Calculated properties

r2SCAN meta-GGA run on indium(III) arsenide (InAs), F_As defect, neutral charge state, relaxed off-site F, interstitial-vacancy-like configuration (remark: the host's gap nearly or wholly closes in this functional; rough, as a distortion around the defect is nearly unstable) finished: F–In bond-stretching force constant k (2 closest In among the neighbours of F and of its original site) = 3.5 eV/Å², F–In bond-stretching force constant (3rd to 4th closest In atoms among the neighbours of F and of its original site) = -0.2 eV/Å²